DFT results

Calculations on the reaction O-[C5H13O2Si]* + MoCl5 → O-MoCl4* + [C5H13O2Si]Cl at a full inhibitor layer of trimethoxy(propyl)silane (bound by Si(nPr)(OMe)3 + H* → SiC5H13O2* + CH4O; 2.8 per nm²) on a-SiO₂ with an OH site density of 4.1 sites/nm² (1.45 nm² cell) with optB88-vdW//r²SCAN+rVV10 (remark: not checked against measurements; an unconfirmed saddle; one patch of a glass that a learned potential made; the slab has a lower form) yield a saddle-point energy relative to the isolated reactants of 1.65 eV and a transition-state energy relative to the adsorbed state of 2.32 eV.

With r²SCAN+rVV10, we obtain for the reaction Hf(NMe2)4 → Hf(NMe2)3* + NMe2* (Hf(NMe2)4 = tetrakis(dimethylamido)hafnium) at a full inhibitor layer of methoxytrimethylsilane (bound by SiMe3(OMe) → SiC4H11O* + ½ H2; 2.5 per nm²), less one molecule per cell, on bare Ru(0001) (1.57 nm² cell) (remark: not checked against measurements; from a constrained structure, not a true saddle) a saddle-point energy relative to the isolated reactants of -1.33 eV, a transition-state energy relative to the adsorbed state of 0.34 eV and a transition-state energy difference between the inhibited and uninhibited surfaces (inhibited − uninhibited, each at its best site) of 1.87 eV.